* rhombohedral Na3Pm3HfS8 (space group R-3m): r2SCAN+rVV10 effective mass of electrons in the (001) plane 0.45 m_0, electron effective mass along c 1.8 m_0
* monoclinic Ca4CmO(BO3)3 (space group Cm): DFT-r2SCAN electron mass 6° off the c-axis 2.1 m_0, electron effective mass along b 3.2 m_0, electron mass in a direction 6° away from the perpendicular to the b–c plane 3.8 m_0
* Li3CoMn2O6 (space group C2): r2SCAN+U electron effective mass at 7° from the a axis 4.6 m_0, effective mass of electrons at an angle of 7° to the normal of the ab plane 22 m_0, electron effective mass along b 30 m_0
* monoclinic Ac(NO3)(OH)2 (space group P21): r2SCAN+rVV10 electron effective mass along b 2.9 m_0, electron mass 4° off the c-axis 14 m_0
* tetragonal Sr4SnTe5 (space group I4): r2SCAN+rVV10 effective mass of electrons in the (001) plane 20 m_0, electron effective mass along c 0.085 m_0
* AgNO2 (space group Imm2): r2SCAN+rVV10 electron effective mass along c 1.2 m_0, electron m* (∥ a) 1.5 m_0, electron effective mass along b 8.7 m_0
* rhombohedral Ba3Ga2(HPO3)6 (space group R-3): DFT-r2SCAN effective mass of electrons in the (001) plane 0.90 m_0, electron effective mass along c 0.76 m_0
* triclinic C18H14N4O2S (space group P-1): r2SCAN+rVV10 electron effective mass me* (2° off the b-axis) 4.2 m_0
* monoclinic In3UBr2Cl6 (space group C2/m): r2SCAN+U electron effective mass along a direction 11° from [10−1] 0.35 m_0, electron effective mass along b 0.76 m_0, effective mass of electrons at an angle of 32° to the normal of the ab plane 5.1 m_0
* BaAl4O7 (space group Pnma): DFT-r2SCAN electron effective mass along b 0.43 m_0, electron m* (∥ a) 0.43 m_0, electron effective mass along c 0.45 m_0
* BaCa2Y6O12 (space group P-6): DFT-r2SCAN effective mass of electrons in the (001) plane 4.0 m_0, electron effective mass along c 0.29 m_0
* monoclinic RbGeIBr2 (space group P21/m): r2SCAN+rVV10 electron effective mass at 3° from the a axis 0.18 m_0, electron effective mass along b 1.3 m_0, effective mass of electrons at an angle of 3° to the normal of the ab plane 4.3 m_0
* triclinic C13H10N2O4 (space group P-1): r2SCAN+rVV10 electron effective mass me* (3° off the b-axis) 2.3 m_0, electron mass in a direction 5° away from the perpendicular to the b–c plane 8.0 m_0, effective mass of electrons at an angle of 3° to the normal of the ab plane 12 m_0
* orthorhombic RbPaNpO6 (space group Imma): DFT-r2SCAN electron effective mass along b 1.6 m_0, electron effective mass along c 26 m_0, electron m* (∥ a) 30 m_0
* rhombohedral C9H21ClF3N3Si (space group R3c): r2SCAN+rVV10 effective mass of electrons in the (001) plane 1.9 m_0, electron effective mass along c 2.8 m_0
* monoclinic double perovskite Sr2NiTeO6: r2SCAN+U electron effective mass along b 0.38 m_0, electron mass 12° off the c-axis 0.43 m_0, electron mass in a direction 12° away from the perpendicular to the b–c plane 0.44 m_0
* rhombohedral Cu2MgSn3S8 (space group R-3m): DFT-r2SCAN effective mass of electrons in the (001) plane 0.25 m_0, electron effective mass along c 0.18 m_0
* C22H18CoN2O10 (space group P-1): r2SCAN+rVV10 electron effective mass at 10° from the a axis 1.9 m_0, electron effective mass along a direction 25° from [11−1] 8.6 m_0, effective mass of electrons at an angle of 16° to the normal of the ab plane 23 m_0
* monoclinic Na3MoF6 (space group P21/c): r2SCAN+U electron mass 11° off the c-axis 0.57 m_0, electron effective mass perpendicular to that direction 0.58 m_0
* Ba4PSe2Cl (space group P2/m): r2SCAN+rVV10 electron effective mass along b 0.33 m_0, [101]-direction electron mass 0.33 m_0, [10−1]-direction electron mass 1.2 m_0
* orthorhombic BaSrMgSe3 (space group Pnma): r2SCAN+rVV10 electron effective mass along b 0.33 m_0, electron m* (∥ a) 0.57 m_0, electron effective mass along c 0.75 m_0
* KSr2UO5 (space group Immm): r2SCAN+U electron m* (∥ a) 2.3 m_0, electron effective mass along c 2.7 m_0, electron effective mass along b 2.8 m_0
* orthorhombic RbGd2CuSeS3 (space group Cmcm): DFT-r2SCAN electron m* (∥ a) 0.40 m_0, electron effective mass along b 1.3 m_0, electron effective mass along c 4.3 m_0
* (NH4)3P3O6N3H3·H2O (space group P21): r2SCAN+rVV10 electron effective mass along a direction 5° from [101] 0.51 m_0, electron effective mass along b 0.53 m_0, electron effective mass along a direction 2° from [10−1] 0.54 m_0